DFT results

According to DFT (r2SCAN), monoclinic Pd3Cu7 in #12 (-2.4% uniaxial strain along [001]) has an electronic density of states near the Fermi level (within about 0.2 eV) of 0.293 states/eV per atom, a strain energy of 4.591 meV atom⁻¹ and a longitudinal stress in uniaxial tension (+) or compression (−) of -5.014 GPa.

At the MS2 level, rhombohedral Ca2SnBiO6 in #146 shows an electronic density of states near the Fermi level (within about 0.2 eV) of 0.243 states/eV per atom.

According to sX-LDA, cubic LiPd2Sb in #225 has an electronic density of states near the Fermi level (within about 0.2 eV) of 0.300 states/eV per atom and an avg. Fermi velocity vF of 10.68 10⁵ m/s.

At the LAK level, tetragonal RhPdNi2Ge2 in #99 (+1.5% uniaxial strain along [100], other dimensions held) shows an electronic density of states near the Fermi level (within about 0.2 eV) of 0.392 states/eV per atom.

At the rVV10 level, trigonal Zr3Se2Te4 in #164 (-1.5% biaxial strain in the (0001) plane) shows an electronic density of states near the Fermi level (within about 0.2 eV) of 0.315 states/eV per atom, a strain energy of 3.280 meV atom⁻¹ and a ⟨σ∥⟩ (tension positive) of -1.205 GPa.

According to vdW-DF-cx, tetragonal Ti2RuRhCo2Al2 in #115 has an electronic density of states near the Fermi level (within about 0.2 eV) of 0.540 states/eV per atom and a maximum spin magnetic moment on a single atom of 0.000 Bohr magnetons.

According to LAK, orthorhombic Ir5Ni in #38 (at 4 GPa) has an electronic density of states near the Fermi level (within about 0.2 eV) of 1.260 states/eV per atom.

According to DFT (r2SCAN), cubic Hf3AuN in #221 (+2% biaxial strain in the (110) plane, other dimensions held) has an electronic density of states near the Fermi level (within about 0.2 eV) of 0.508 states/eV per atom, a strain energy of 16.83 meV atom⁻¹ and a ⟨σ∥⟩ (tension positive) of 7.665 GPa.

According to DFT (LDA), Ir3AgCu4 in Pmm2 has an electronic density of states near the Fermi level (within about 0.2 eV) of 0.897 states/eV per atom.

At the DFT (r2SCAN) level, tetragonal Cs2Lu2Bi2S in #139 (+1.6% uniaxial strain along [100]) shows an electronic density of states near the Fermi level (within about 0.2 eV) of 0.242 states/eV per atom, a strain energy of 2.121 meV atom⁻¹ and a longitudinal stress in uniaxial tension (+) or compression (−) of 1.228 GPa.

At the BEEF-vdW level, tetragonal Hg4MnSe4Te in #82 shows an electronic density of states near the Fermi level (within about 0.2 eV) of 0.049 states/eV per atom, a spin polarisation in the vicinity of the Fermi level of 73.35 % and a maximum spin magnetic moment on a single atom of 4.174 Bohr magnetons.

According to MGGAC, orthorhombic Zn3N2 in #69 has an electronic density of states near the Fermi level (within about 0.2 eV) of 0.061 states/eV per atom.